DFT results

Q: What does harmonic transition-state theory on r²SCAN+rVV10//rev-vdW-DF2 give for HCOOH* → COOH* + H* on Mo(321) precovered with 3.0 (CH3)3CN/nm² (A = 1.67 nm²) (remark: the same calculation in rev-vdW-DF2 missed its lab check on clean surfaces' barriers; the layer has a lower arrangement that the search missed; counts from the reactant's rearranged layer; the search may have missed a lower arrangement of the layer; any barrier to entering the layer is left out)?
A: The log10 of the reactive uptake coefficient at 300 °C, excluding site blocking by the layer is 0.0.

Q: What does harmonic transition-state theory on rev-vdW-DF2 give for the dissociation of adsorbed CH3OH into CH3O* and H* on Ru(0001) bearing 1.3 2,3-dimethyl-1,3-butadiene per nm² (1.59 nm² cell, dmbd: 2,3-dimethylbutadiene) (remark: this method missed its lab check on clean surfaces' barriers; any barrier to entering the layer is left out)?
A: The log10 of the reactive uptake coefficient at 300 °C, excluding site blocking by the layer is -1.3.

Task: estimate the harmonic transition-state theory on RPBE//rev-vdW-DF2 result for the surface step HCOOH* → HCO* + OH* on Rh (111) precovered by 1.9 (Cp) per nm² (A = 1.57 nm²) (remark: any barrier to entering the layer is left out).
Answer: log10 of the reactive uptake coefficient at 300 °C, excluding site blocking by the layer -12.0

Q: What does harmonic transition-state theory on RPBE//rev-vdW-DF2 give for the dissociation step *Zn(C2H5)2 → *Zn(C2H5) + *C2H5 on Cl/Ir(111) with 6.8 Cl atoms per nm² already on the surface (A = 1.03 nm²) (remark: the saddle is mainly another motion than the bond's breaking; may be too fast, as any rise to the separated fragments isn't counted)?
A: The log10 of the reactive uptake coefficient at 300 °C, excluding site blocking by the layer is -10.3.